Computed values

Task: estimate the DFT-r2SCAN result for monoclinic Al6Mn4Ni5Ge3O24 (C2/m).
Answer: largest atomic moment 3.91 μB, magnetisation 0.00 T and lead of parallel spins over the best other order -42 meV per magnetic atom